DFT results

crystal  method  remark  tungsten vacancy formation energy [eV]  energy required to form a W self-interstitial [eV]
W self-diffusion along the Σ7 (321)[-111] symmetric tilt grain boundary in bcc W  PBEsol  the same calculation in r2SCAN missed its lab check  2.16  2.24